1. monoclinic Pt2Te3 (No. 12), substitutional W impurity at the Pt site (next to 3 Pt and 3 Te), 1 out of 12: rVV10 electronic DOS in a window of about ±0.4 eV centered on the Fermi energy 0.397 states/eV per atom
2. Sr3FeN3 (P63/m): DFT-r2SCAN electronic DOS in a window of about ±0.4 eV centered on the Fermi energy 0.212 states/eV per atom, maximum atom-resolved spin moment 1.786 μ_B
3. orthorhombic NiZr3 (No. 63), substitutional Cu impurity at the Ni site, 1 out of 6: DFT-PBEsol electronic DOS in a window of about ±0.4 eV centered on the Fermi energy 1.068 states/eV per atom
4. orthorhombic Mo2WNbSi2Ge6 (No. 44): DFT-r2SCAN electronic DOS in a window of about ±0.4 eV centered on the Fermi energy 0.276 states/eV per atom, mixing enthalpy with respect to Amm2 WMoSiGe3 and Amm2 NbMoSiGe3 1.084 meV per atom
5. D03 triiron aluminide, substitutional Ni impurity at the Al site, 1 out of 8: DFT-PBEsol electronic DOS in a window of about ±0.4 eV centered on the Fermi energy 1.044 states/eV per atom, spin polarization P close to the Fermi level -25.33 %, net spin magnetization integrated over the cell 48.76 μ_B, maximum atom-resolved spin moment 2.349 μ_B
6. In2GaBSb4 (Pm): DFT (LDA) electronic DOS in a window of about ±0.4 eV centered on the Fermi energy 0.135 states/eV per atom, mixing enthalpy with respect to P3m1 InBSb2 and P3m1 InGaSb2 -1.095 meV per atom
7. La5Ir2Sn (Fmmm), neutral La vacancy (3-fold site), 32-atom cell: DFT-HSE06 electronic DOS in a window of about ±0.4 eV centered on the Fermi energy 0.746 states/eV per atom
8. orthorhombic Zn3AgAu4Ba2 (No. 21), substitutional Al impurity at the Zn site (4-fold site), 1 out of 9: DFT-HSE06 electronic DOS in a window of about ±0.4 eV centered on the Fermi energy 0.374 states/eV per atom
9. monoclinic HgCu2GeSe3Te (No. 8), substitutional Sb impurity at the Ge site, 1 out of 4: DFT-r2SCAN electronic DOS in a window of about ±0.4 eV centered on the Fermi energy 0.162 states/eV per atom
10. tetragonal In2Ni5Co (No. 139): DFT-HSE06 electronic DOS in a window of about ±0.4 eV centered on the Fermi energy 0.354 states/eV per atom, spin polarization P close to the Fermi level -23.42 %, maximum atom-resolved spin moment 2.011 μ_B
11. ScNi5 (P6/mmm), Al substituting for Ni (6-fold site), 10% Al: DFT (LDA) electronic DOS in a window of about ±0.4 eV centered on the Fermi energy 0.971 states/eV per atom, maximum atom-resolved spin moment 0.000 μ_B
12. tetragonal AlPt5Si (No. 123): DFT-HSE06 electronic DOS in a window of about ±0.4 eV centered on the Fermi energy 0.324 states/eV per atom
13. Ta3NbSi3 (Cmcm): DFT-r2SCAN electronic DOS in a window of about ±0.4 eV centered on the Fermi energy 0.503 states/eV per atom, mixing enthalpy with respect to I4/mmm Nb4Si3 and I4/mmm Ta4Si3 1.733 meV per atom
14. triclinic IrRu5Nb4 (No. 2), neutral Ir-on-Nb antisite defect (12-fold site), 30-atom supercell: r2SCAN+rVV10 electronic DOS in a window of about ±0.4 eV centered on the Fermi energy 0.647 states/eV per atom
15. HfCo2BSi (I4mm): r2SCAN+rVV10 electronic DOS in a window of about ±0.4 eV centered on the Fermi energy 0.426 states/eV per atom
16. tetragonal Ga3In (No. 99): MS0 electronic DOS in a window of about ±0.4 eV centered on the Fermi energy 0.370 states/eV per atom
17. cubic AuIr2Te4 (No. 227), substitutional Br impurity at the Te site, 1 out of 32: DFT-r2SCAN electronic DOS in a window of about ±0.4 eV centered on the Fermi energy 0.351 states/eV per atom
18. rhombohedral GaZnNi2Sc4 (No. 166), substitutional Li impurity at the Ni site, 1 out of 8: HSE12 electronic DOS in a window of about ±0.4 eV centered on the Fermi energy 0.420 states/eV per atom
19. rhombohedral Sn6Ag12Au (No. 148), neutral Ag self-interstitial, 38-atom supercell: DFT-r2SCAN electronic DOS in a window of about ±0.4 eV centered on the Fermi energy 0.278 states/eV per atom
20. tetragonal TaK2Br4I2 (No. 139): TM electronic DOS in a window of about ±0.4 eV centered on the Fermi energy 0.682 states/eV per atom
21. Mg5ZnIn2 (C2/m), neutral Zn-on-Mg antisite (next to 8 Mg and 4 Zn), 32-atom cell: DFT-HSE06 electronic DOS in a window of about ±0.4 eV centered on the Fermi energy 0.332 states/eV per atom
22. NbIr (P4/mmm), Ta substituting for Nb, 1 in 16: DFT-r2SCAN electronic DOS in a window of about ±0.4 eV centered on the Fermi energy 0.787 states/eV per atom
23. Nb2Mo2S3Se5 (P3m1), Te substituting for Se (site 2 of 5), 1 in 15: DFT-HSE06 electronic DOS in a window of about ±0.4 eV centered on the Fermi energy 0.357 states/eV per atom
24. triclinic VNb4TaC3 (No. 1), neutral vanadium vacancy, 36-atom supercell: TM electronic DOS in a window of about ±0.4 eV centered on the Fermi energy 0.528 states/eV per atom